{"compound": "stannite Cu2ZnSiTe4", "system": "Pb substituting for Si, 1 in 5", "method": "r2SCAN+rVV10", "computed max. energy gap near EF [eV]": 0.461, "computed occupied-unoccupied gap [eV]": 0.087, "expt.": "undoped Cu2ZnSiTe4 (stannite, I-42m): band gap 1.47 eV (300 K, direct)"}
{"compound": "Ga2Se2Te", "space_group": "I41md, tetragonal", "method": "DSH", "computed max. energy gap near EF [eV]": 3.065, "computed occupied-unoccupied gap [eV]": 3.065}